Computed values

DD-PBE0 on HSE06 geometries gives a palladium dopant on a magnesium site in rocksalt MgO (charge -1, spin 1/2, about D4h symmetry, nucleus: Mg with 6 O at 2.09 to 2.13 Å, 2.95 Å from the atom with the most spin, mean of 4 alike) (remark: the isotropic part lacks core polarization) a ²⁵Mg isotropic hyperfine coupling constant of 0.51 MHz and an axial component b of the ²⁵Mg hyperfine tensor (A_∥ = A_iso + 2b) of -0.14 MHz.